Computed values

At the HSE06 on r2SCAN+rVV10 geometries level, a slab model of the tetragonal Hf0.5Zr0.5O2 (112) surface (P42/nmc, free-standing, 8 cation layers) (indexed on a 3.6 × 3.6 × 5.2 Å cell, Hf and Zr in alternate planes, with 1 × (O replaced by NH) on each face per 37 Å² cell) (remark: not checked against measurements; it may have no barrier to the lower form; sensitive to the arrangement of H; only metastable; the k-mesh can miss a band edge) shows an ionisation energy (face with the higher vacuum level) of 6.09 eV, an ionisation energy (face with the lower vacuum level) of 5.35 eV, an electron affinity (face with the higher vacuum level) of 2.17 eV, an electron affinity (face with the lower vacuum level) of 1.43 eV and a theoretical band gap (counting any surface states) of 3.92 eV.
According to r2SCAN+rVV10, a freestanding ZrO2 membrane with (001) faces and 6 cation layers, derived from the polar oIII polymorph (Pca2_1) (polar axis c, 1×2 cell, with 2 × (OH⁻ added on the positive face and H⁺ added on the negative face) per 53 Å² cell) (remark: the same calculation in HSE06 missed its lab check; sensitive to the arrangement of H; the k-mesh can miss a band edge) has an ionisation energy (from the bulk band edge, polarization's positive face) of 6.74 eV and an ionisation energy (from the bulk band edge, polarization's negative face) of 5.82 eV.
According to HSE06 on r2SCAN+rVV10 geometries, a freestanding HfO2 membrane with (011) faces and 8 cation layers, derived from the polar oIII polymorph (Pca2_1) (polar axis c, with 1 × (O replaced by N on the positive face and H⁺ added on the negative face) per 37 Å² cell) (remark: this method missed its lab check; sensitive to the arrangement of H; the k-mesh can miss a band edge) has an ionisation energy (from the bulk band edge, polarization's positive face) of 7.17 eV and an ionisation energy (from the bulk band edge, polarization's negative face) of 6.82 eV.